DFT results

We ran DFT (PBEsol) on a neutral missing Te atom (VTe) (next to 3 Ba and 3 La) in Ba₄La₃YTe₈ in R-3m (32 atoms per supercell, pure elements as reference) and found that its ΔEf is 4.13 eV.
We ran HSEsol on the (0 0 1) facet of Ti₄SnTe₈ in F-43m (5.6 Å thin film) and found that its calculated bandgap energy is 0.42 eV.
We ran DFT (PBEsol) on the (0 1 0) facet of Ba₂RuO₂Se₂ in C2/m (8.0 Å thin film) and found that its work function Φ is 3.12 eV.
We ran MACE-MPA-0 (machine-learned potential) on the (0 0 1) facet of Y₂Nb₂C₃ in C2/m (10.9 Å thin film) and found that its surface formation energy is 1.51 J/m2.
When a two-dimensional crystal of ZrSn₂Se₆ in R-3 (1-layer slab) is calculated with rVV10, the CBM depth below vacuum is 6.01 eV.
When the (10-10) facet of C14 Be₂Re (7.5 Å thin film) is calculated with hybrid DFT (HSE06), the work function Φ is 4.64 eV.
When a Ta dopant on a Zr site (TaZr) (14-fold site) in Zr₅Ga₄ in P6₃/mcm (on 1 of 20 sublattice sites) is calculated with SevenNet-0 (machine-learned potential), the substitution energy is 0.44 eV.
We ran rVV10 on a Se dopant on a Cl site (SeCl) (site 2 of 3) in YBiCl₆ in C2 (on 1 of 24 sublattice sites) and found that its calculated widest band gap in the vicinity of the Fermi level is 2.565 eV and its calculated energy gap between occupied and unoccupied states is 0.677 eV.
We ran hybrid DFT (HSE06) on the (001) surface of KHSe3 in P-1 (6.3 Å film) and found that its CBM depth below vacuum is 3.31 eV.
We ran MS1 on a Mo dopant on a vanadium site (Mo_V) (site 2 of 2) in V₂Ir₃Pt₃ in P-6m2 (on 1 of 6 sublattice sites) (remark: doubtful: it includes the strain energy of another functional's geometry) and found that its substitution energy is 0.98 eV.
We ran SevenNet-0 (machine-learned potential) on Zr₃In₂Al in P4/mmm and found that its incompressibility is 96 GPa.
When ZrNi₂ in Fd-3m is calculated with DFT (PBEsol), the ΔEf is -0.44 eV per atom.
When the (1 1 0) facet of Sc₂IrAl in P4/mmm (7.0 Å thin film) is calculated with r²SCAN+rVV10, the near-Fermi-level density of states (DOS, window half-width ≈ 0.2 eV) is 0.649 states/eV per atom.
When the (11-20) facet of TiW₆ in R-3 (11.8 Å thin film) is calculated with DFT (r2SCAN), the average nearest-neighbor distance is 2.630 Å, the geometric slab thickness excluding atomic radii is 10.62 Å and the minimum atomic pair distance r_min is 2.534 Å.
When neutral interstitial H (Hᵢ) in Zr₂TiPdNi₃As₄ in P1 (33 atoms per supercell, pure elements as reference) is calculated with vdW-DF3-opt2 (remark: doubtful: it includes the strain energy of another functional's geometry), the ΔEf is 0.54 eV.
We ran PBEsol+DMFT on a Co dopant on a Mg site (CoMg) (site 2 of 2) in Mg₂SiO₄ in P-3m1 (on 1 of 12 sublattice sites) and found that its largest screened d-shell local moment in the paramagnetic phase is 2.871 μB and its largest instantaneous d-shell moment m_inst is 2.894 μB.
When a neutral missing Cl atom (VCl) in Cs₂PbCl₂At₂ in I4/mmm (35-atom supercell) is calculated with DD-RSH-CAM (remark: doubtful), the calculated widest band gap in the vicinity of the Fermi level is 1.756 eV.
We ran r²SCAN+rVV10 on Ta2Ni3 in P4/nmm and found that its atomic volume is 13.3 Å^3/atom.
We ran hybrid DFT (HSE06) on a Ga dopant on a Cd site (GaCd) (next to 3 S and 1 Se) in Cd₆S₄SeTe in P1 (on 1 of 24 sublattice sites) and found that its substitution energy is 1.11 eV.
We ran DFT (r2SCAN) on the (1 0 0) facet of CaCuAl in Pnma (7.0 Å thin film) and found that its calculated bandgap energy is 0.00 eV.
We ran SCAN on CaBi2O6 in P-31m and found that its hole effective mass (harmonic mean over directions) is 3.578 mₑ.
We ran DFT (r2SCAN) on a Re dopant on a Ca site (ReCa) in titanite-type CaGe₂O₅ in C2/c (25% Re doping) and found that its net magnetic moment of the simulation cell (spin only) is 3.074 μB.
When a neutral missing Au atom (VAu) (site 5 of 5) in MgAu₁₄Al in P4/mmm (32-atom supercell) is calculated with hybrid DFT (HSE06), the near-Fermi-level density of states (DOS, window half-width ≈ 0.4 eV) is 0.267 states/eV per atom.
When LuOBiS2 in P4/nmm is calculated with r²SCAN+D4, the calculated bandgap energy is 0.96 eV.